ordered MgSe$_{0.5}$S$_{0.5}$ [#123] was studied in WC (remark: doubtful: it includes the strain energy of another functional's geometry), where its energy of mixing from MgSe and MgS in the Fm-3m structure equals 21.54 meV/atom.